Calculated properties

## B2 NiMn (space group Pm-3m, #221), Va(Mn)⁰, supercell size: 32 atoms
r²SCAN results
density of states within about 0.4 eV of the Fermi energy: 0.337 states/eV per atom
spin polarisation of the electronic states near the Fermi level: -7.96 %
net spin magnetization integrated over the cell: 71.8 μ_B
largest local magnetic moment (spin contribution): 3.834 μ_B

## PtCuAl3 (space group P3m1), neutral N interstitial, 30-atom cell
PBE results
density of states within about 0.4 eV of the Fermi energy: 0.203 states/eV per atom

## BaN2 (space group C2/c, #15)
LDA results
density of states within about 0.4 eV of the Fermi energy: 0.507 states/eV per atom

## ordered Ta0.5Nb0.5C (space group P-3m1, #164)
RPBE results
density of states within about 0.4 eV of the Fermi energy: 0.427 states/eV per atom

## TiTa2NbC4 (space group R3m, #160), Va(Nb)⁰, supercell size: 32 atoms
PBE results
density of states within about 0.4 eV of the Fermi energy: 0.281 states/eV per atom

## MoN (space group P63/mmc)
r²SCAN results
density of states within about 0.4 eV of the Fermi energy: 0.413 states/eV per atom

## Sc4Ir7Si6 (space group Im-3m, #229)
r²SCAN results
density of states within about 0.4 eV of the Fermi energy: 0.394 states/eV per atom

## Sr2CuO2Br2 (space group I4/mmm, #139), S(Br), 1 out of 10
PBE+D3(BJ) results
density of states within about 0.4 eV of the Fermi energy: 0.177 states/eV per atom